DFT results

LaPrAl4 (space group F-43m), interstitial H by DFT-r2SCAN (remark: 4f moments left out) → H binding energy (one added atom) -0.13 eV, effective volume of one added hydrogen atom 3.2 Å^3, change in total magnetic moment of the cell on adding one H atom 0.00 Bohr magnetons
LaPd (space group I4_1/amd), H_i center by DFT-PBE → H binding energy (one added atom) 0.55 eV, effective volume of one added hydrogen atom 1.3 Å^3, change in total magnetic moment of the cell on adding one H atom 0.00 Bohr magnetons
LiAlSi (space group F-43m), H_i center by DFT-r2SCAN → H binding energy (one added atom) -1.31 eV, effective volume of one added hydrogen atom 9.2 Å^3, change in total magnetic moment of the cell on adding one H atom 0.00 Bohr magnetons
LaNiGe3 (space group I4mm), interstitial H by DFT-r2SCAN → H binding energy (one added atom) -0.83 eV, effective volume of one added hydrogen atom 4.5 Å^3, change in total magnetic moment of the cell on adding one H atom 0.00 Bohr magnetons
ThV2Al20 (space group Fd-3m), interstitial H by DFT-r2SCAN → H binding energy (one added atom) -0.48 eV, effective volume of one added hydrogen atom 3.2 Å^3, change in total magnetic moment of the cell on adding one H atom 0.00 Bohr magnetons
CaAl6 (space group Cmmm), H_i center by DFT-r2SCAN → H binding energy (one added atom) -0.21 eV, effective volume of one added hydrogen atom -0.1 Å^3, change in total magnetic moment of the cell on adding one H atom 0.00 Bohr magnetons
LiRhIrSi2 (space group P4/nmm), interstitial H by DFT-r2SCAN → H binding energy (one added atom) -0.38 eV, effective volume of one added hydrogen atom 1.5 Å^3, change in total magnetic moment of the cell on adding one H atom 0.00 Bohr magnetons
Gd3Ni2 (space group R-3), H_i center by DFT-r2SCAN → H binding energy (one added atom) 0.95 eV, effective volume of one added hydrogen atom -2.5 Å^3, change in total magnetic moment of the cell on adding one H atom -0.72 Bohr magnetons
KHg2-type SrAl2, H_i center by DFT-r2SCAN → H binding energy (one added atom) 0.23 eV, effective volume of one added hydrogen atom 4.2 Å^3, change in total magnetic moment of the cell on adding one H atom 0.00 Bohr magnetons
Y3Pd13Sb2 (space group P4/mmm), H_i center by DFT-r2SCAN → H binding energy (one added atom) 0.14 eV, effective volume of one added hydrogen atom 2.5 Å^3, change in total magnetic moment of the cell on adding one H atom 0.00 Bohr magnetons
Pd13Tl3 (space group Im-3m), interstitial H by DFT-r2SCAN → H binding energy (one added atom) 0.24 eV, effective volume of one added hydrogen atom 4.0 Å^3, change in total magnetic moment of the cell on adding one H atom 0.00 Bohr magnetons
Pr2Ni2Sn (space group Immm), interstitial H by DFT-r2SCAN (remark: 4f moments left out) → H binding energy (one added atom) 0.51 eV, effective volume of one added hydrogen atom 4.4 Å^3, change in total magnetic moment of the cell on adding one H atom 0.00 Bohr magnetons
ScMn4Al8 (space group I4/mmm), interstitial H by DFT-r2SCAN → H binding energy (one added atom) -0.11 eV, effective volume of one added hydrogen atom 1.4 Å^3, change in total magnetic moment of the cell on adding one H atom 0.00 Bohr magnetons
ZrPt5GaAl (space group I4mm), H_i center by DFT-r2SCAN → H binding energy (one added atom) -1.07 eV, effective volume of one added hydrogen atom 3.8 Å^3, change in total magnetic moment of the cell on adding one H atom 0.00 Bohr magnetons
BaSrPt (space group R3m), H_i center by DFT-r2SCAN → H binding energy (one added atom) 0.37 eV, effective volume of one added hydrogen atom -23.9 Å^3, change in total magnetic moment of the cell on adding one H atom 0.00 Bohr magnetons
Rh6BeSn5B (space group P-62m), H_i center by DFT-r2SCAN → H binding energy (one added atom) -0.53 eV, effective volume of one added hydrogen atom 6.0 Å^3, change in total magnetic moment of the cell on adding one H atom 0.00 Bohr magnetons